DFT results

PBEsol predicts that a neutral Pt-on-Co antisite defect (next to 2 Co, 2 Pd and 6 Si) in Co2PtPdSi4 (Pm, no. 6) (calculated in a cell of 32 atoms) has a mean outward relaxation of the nearest neighbours around the defect of 0.072 angstrom and a maximum host-atom displacement of 0.145 angstrom. r²SCAN predicts that a neutral vacant C site in TiNbCN (P4/mmm, no. 123) (calculated in a cell of 32 atoms) has a mean outward relaxation of the nearest neighbours around the defect of 0.069 angstrom and a maximum host-atom displacement of 0.071 angstrom.